First-principles data

1. amorphous SiBCN with 8 at.% H (Si₂₈B₂₄N₅₄C₈H₁₀ model), reaction B-N + CH3OH → B-OCH3 + H-N of one molecule with one B-N bond, at one 1.51 Å bond picked as typical, with the attacked B bonded to 2 N and 1 C, and the leaving N to 1 B and 2 Si at angles of 124° and 140° to the bond, with the molecule beside it, before it reacts: r2SCAN+rVV10 (remark: the glass is a bond-switching model) interatomic distance from the attacked B center to the leaving-group N 1.51 Å, B(attacked)–O(molecule) distance 5.95 Å, O(molecule)–H(transferred) distance 0.97 Å, r(leaving N···transferred H) 6.73 Å